Calculated properties

Calculations on the tetragonal polymorph of HfO<sub>2</sub> (P42/nmc) with 6.25% of its cation sites taken by Sr and 6.25% by Mo (stress-free, one quasi-random Hf28Sr2Mo2O64 cell) with r2SCAN+rVV10 (remark: the tetragonal cell is distorted, and is tetragonal only on average) yield a mean Bader charge of Sr of 1.60 e, a mean Bader charge of Hf of 2.73 e, a mean Bader charge of Mo of 2.82 e and a mean Bader charge of O of -1.33 e.